Computed values

When CsSnI2Cl (#123) is calculated with r2SCAN, the heat of formation is -1.32 eV atom⁻¹.
When Sn3Si2GeC6 (#8) is calculated with PET-OMAD-S (machine-learned potential), the G_Hill is 103.2 GPa, the Hill-averaged Young's modulus is 254.1 GPa, the max. Γ phonon freq. (computed cell) is 772.5 cm^-1 and the energy relative to the composition-weighted average of SnSiC2 and SnGeC2 in their R3m forms is -1.828 meV atom⁻¹.
When PbAs2O6 (#162) is calculated with PBEsol, the bulk modulus B_0 is 124 GPa.
We ran PBE on CdMgZn2Se4 (#111) (remark: doubtful) and found that its mean clamped-ion dielectric constant is 6.666 and its long-wavelength index of refraction (isotropic average) is 2.582.
When a sheet of Sn3GeO4 (P21) (1 layer) is calculated with revTPSS (remark: doubtful), the electron affinity χ is 2.87 eV.
We ran PBE on Si9C8N (R3m) (far pair) (remark: doubtful: it includes the strain energy of another functional's geometry) and found that its defect–defect interaction energy (negative if attractive) is 0.003 eV.
We ran LDA on BiSbTe2Se (#160) and found that its volume per atom is 30.1 Å³ per atom.
We ran SCAN on MoSiC2 (#156) and found that its density of electronic states g(E) within roughly 0.4 eV on either side of the Fermi level is 0.382 states/eV per atom.
When the (001) surface plane of YNbO4 (#13) (slab thickness = 10.5 Å) is calculated with HSE06@PBE, the electron affinity χ is 2.87 eV.
When the (010) surface plane of Al6AsP2Sb3 (#8) (slab thickness = 18.6 Å) is calculated with PBE0@PBE, the theoretical electronic band gap is 1.58 eV.
We ran PBEsol on Mg4AsBrCl4 (#38) and found that its volume per atom is 25.4 Å³ per atom.
We ran r2SCAN on a neutral H interstitial in rock-salt YSe (Fm-3m) (32-atom cell) and found that its density of electronic states g(E) within roughly 0.4 eV on either side of the Fermi level is 0.483 states/eV per atom.
We ran r2SCAN on a neutral N-site vacancy (VN) (site 8 of 8) in GeSi5N8 (#6) (periodic cell with 28 atoms) and found that its average nearest-neighbor outward relaxation at the defect site is -0.030 angstrom and its largest host-atom relaxation distance is 0.041 angstrom.
We ran r2SCAN on HfMo2 (#227) and found that its density of electronic states g(E) within roughly 0.4 eV on either side of the Fermi level is 0.536 states/eV per atom.
We ran PBE on a film with its surfaces parallel to the (001) planes of MgS (roughly 10 Å in thickness, outermost Mg sites occupied by Sn) and found that its theoretical electronic band gap is 0.68 eV.
Measurements on GaP (cubic, F-43m) find an electron affinity of 4 eV. We ran PBE on the (11-20) surface plane of wurtzite GaP (slab thickness = 7.8 Å) and found that its electron affinity χ is 3.80 eV.